Computed values

Q: What does r²SCAN+rVV10 give for an F atom (bonded to Xe, and to Al of the surface) of intact adsorbed XeF2 on a-Al2O3 (7.2 OH/nm²) (0.90 nm⁻² coverage) (remark: one small patch, and a learned potential made the glass; the surface is metastable, as it has a lower form; at best metastable, as a reacted form is lower)?
A: The d(F–Xe) is 2.13 Å, the fluorine–aluminum bond distance to the surface is 1.94 Å and the z − z(top heavy atom of the adsorbate-free surface) is -0.2 Å.